1. BaAgSF (space group P4/nmm): r2SCAN hole mass (in the ab plane) 0.80 m_e
2. Ba2ThRuO6 (space group C2/m): r2SCAN hole mass (along b) 1.6 m_e, hole mass (along c) 1.7 m_e
3. CaLaCuSe2S (space group Cmcm): r2SCAN hole mass (along a) 1.4 m_e, hole mass (along b) 1.8 m_e, hole mass (along c) 2.4 m_e
4. beta-MnTe2O5: r2SCAN+U hole mass (along a) 1.8 m_e, hole mass (along c) 2.1 m_e
5. 12R-Rb2LiFeF6 (space group R-3m): r2SCAN+U hole mass (in the ab plane) 19 m_e
6. TiFe4Si3 (space group P4/mmm): r2SCAN hole mass (in the ab plane) 0.20 m_e, hole mass (along c) 0.86 m_e
7. CsGdCdS3 (space group Cmcm): r2SCAN+rVV10 hole mass (along b) 1.5 m_e, hole mass (along a) 1.8 m_e, hole mass (along c) 3.5 m_e
8. RbNa2AlH6 (space group R3): r2SCAN hole mass (in the ab plane) 3.2 m_e, hole mass (along c) 1.9 m_e
9. LiAgCu2Br4 (space group I-42m): r2SCAN+rVV10 hole mass (in the ab plane) 1.8 m_e, hole mass (along c) 2.8 m_e
10. Ba3O2(PO4) (space group Cm): r2SCAN hole mass (at 3° from the normal to the ab plane) 15 m_e
11. MnPtSnO6 (space group P42nm): r2SCAN+U hole mass (in the ab plane) 3.7 m_e, hole mass (along c) 39 m_e
12. Y2MoO5 (space group Pnma): r2SCAN+U hole mass (along b) 2.3 m_e, hole mass (along c) 3.0 m_e, hole mass (along a) 9.5 m_e
13. RbBiMn2Cl8 (space group P-1): r2SCAN+U+rVV10 hole mass (at 26° from the normal to the bc plane) 15 m_e, hole mass (at 17° from b) 24 m_e, hole mass (at 18° from [1−11]) 50 m_e
14. GaPaSnO6 (space group P-31c): r2SCAN hole mass (in the ab plane) 1.8 m_e, hole mass (along c) 1.6 m_e
15. SrCuTaS4 (space group P21/m): r2SCAN+rVV10 hole mass (at 5° from the normal to the bc plane) 1.6 m_e, hole mass (along b) 2.9 m_e, hole mass (at 5° from c) 8.4 m_e
16. Li5Fe3O2F10 (space group P1): r2SCAN+U hole mass (at 7° from a) 1.5 m_e, hole mass (at 20° from the normal to the ac plane) 5.5 m_e
17. KTaCl6 (space group C2/c): r2SCAN+rVV10 hole mass (normal to the bc plane) 3.5 m_e, hole mass (along c) 6.8 m_e, hole mass (along b) 7.9 m_e
18. Ca2NiRhO6 (space group P21/c): r2SCAN+U hole mass (at 20° from [101]) 5.3 m_e, hole mass (along b) 15 m_e, hole mass (at 15° from [10−1]) 31 m_e
19. BaAsH (space group P21/m): r2SCAN+rVV10 hole mass (along b) 0.44 m_e, hole mass (at 6° from [10−1]) 0.45 m_e, hole mass (at 16° from [101]) 0.48 m_e
20. C10H7ClN4 (space group P-1): r2SCAN+rVV10 hole mass (at 6° from [111]) 3.2 m_e, hole mass (at 9° from [01−1]) 5.7 m_e, hole mass (at 19° from the normal to the bc plane) 9.9 m_e
21. V3As2O9 (space group P4bm): r2SCAN+U+rVV10 hole mass (along c) 6.3 m_e
22. ZnPuF6·3H2O (space group C2/c): r2SCAN hole mass (at 3° from a) 17 m_e, hole mass (at 3° from the normal to the ab plane) 26 m_e, hole mass (along b) 31 m_e
23. Li2ZrCl6 (space group R-3): r2SCAN+rVV10 hole mass (in the ab plane) 4.7 m_e, hole mass (along c) 0.77 m_e
24. K2AcNpTe4 (space group P2/m): r2SCAN+rVV10 hole mass (at 3° from [101]) 1.2 m_e, hole mass (along b) 1.5 m_e, hole mass (along [10−1]) 21 m_e